Within r²SCAN+rVV10, C10H4Ba2O9 [C2/c, no. 15] is found to have a m_e* of 2.40 m_e.
Mg3Pt2Ge3 [Cmcm] was studied in r²SCAN, where its imaginary dielectric function ε_2 (interband only) at 3 eV equals 15 and its imaginary dielectric function ε_2 (interband only) at 5 eV equals 7.3.
VNi3Pd2 [Cmmm, no. 65] was studied in r²SCAN, where its Pd quadrupolar coupling constant C_Q (absolute value) equals 63.9 MHz and its Pd NQR frequency ν_NQR (highest line) equals 19.0 MHz.
CaPtAuSb2 [P2_1/m, no. 11] was studied in r²SCAN, where its mean atomic volume equals 23.7 A^3/atom.
Within r²SCAN+rVV10, La6Sb3Te2Se [C2/m, no. 12] is found to have a La–Se nearest-neighbor distance of 3.15 Å, a La–Sb nearest-neighbor distance of 3.18 Å and a La–Te nearest-neighbor distance of 3.25 Å.
GdSeBr [Pmmn] was studied in r²SCAN+rVV10, where its electron effective mass along [010] equals 3.9 m_e, its effective mass of electrons along the crystallographic a axis equals 4.2 m_e and its electron effective mass along the c axis equals 20 m_e.
ScAg4In [P6/mmm, no. 191] was studied in r²SCAN, where its Sc 3d PDOS at E_F (states/eV/Sc atom) equals 1.53, its Ag 4d PDOS at E_F (states/eV/Ag atom) equals 0.069, its In 5s PDOS at E_F (states/eV/In atom) equals 0.043 and its In 5p PDOS at E_F (states/eV/In atom) equals 0.71.
Within r²SCAN, Sc4IrPd2Ag [R-3m] is found to have a lightness (L*) of 75, a CIELAB a* of -6, a yellowness (b*) of 22 and a C* (CIELAB color) of 23.
Sr5Ca2 [C2/m] was studied in r²SCAN, where its g(E_F) equals 0.90 per eV per atom.
Ba6Cd2In [Fmmm, no. 69] was studied in r²SCAN, where its average Bader volume of Ba equals 43.5 Å³, its average Bader volume of Cd equals 54.8 Å³ and its average Bader volume of In equals 58.5 Å³.
Within r²SCAN, Zr6GeSb2 [P-62m, no. 189] is found to have a calculated bandgap energy of 0.00 eV.
Rb3TlV2O8 [P-3m1] was studied in HSE06, where its calculated smallest direct band-gap energy E_g,dir equals 4.06 eV, its calculated band gap including spin-orbit coupling equals 4.07 eV and its calculated minimum direct band gap with spin-orbit coupling equals 4.07 eV.
MgHfIn2 [P4/mmm, no. 123] was studied in r²SCAN (remark: metallic, and in good metals electrons carry most of the heat), where its Pugh ratio (K/G) equals 1.62, its longitudinal speed of sound equals 4.19 km/s, its transverse elastic wave velocity v_t equals 2.44 km/s, its v_m equals 2.71 km/s, its θ_Debye equals 291 K and its minimum lattice thermal conductivity κ_min equals 0.66 W m⁻¹ K⁻¹.
Ba6CuAg3 [P21/m] was studied in r²SCAN, where its Cu–Ag nearest-neighbor distance equals 2.81 Å, its distance between nearest silver atoms equals 2.83 Å, its Ba–Cu nearest-neighbor distance equals 3.31 Å and its Ba–Ag nearest-neighbor distance equals 3.37 Å.
Sr2YCu2NbO8 [P4/mmm] was studied in r²SCAN, where its AFM ordering temperature (T_N) equals 271 K, its T_MFA equals 431 K, its asymptotic Curie temperature equals -305 K, its bandwidth of spin-wave excitations equals 453 meV, its spin-wave velocity v_sw (maximum) equals 160 km/s and its lowest magnon velocity equals 13 km/s.
Within r²SCAN+SOC, Co2CuGa3 [P4/mmm, no. 123] is found to have a Co orbital moment for magnetization along the c axis of 0.027 μB and an orbital moment per Co atom (M ∥ a) of 0.027 μB.